Formula, Space group, System, Functional, Density of electronic states g(E) within roughly 0.4 eV on either side of the Fermi level [states/eV per atom]
MoReS2Te2, "Imm2, #44", -1% biaxial strain in the (001) plane, PBE, 0.367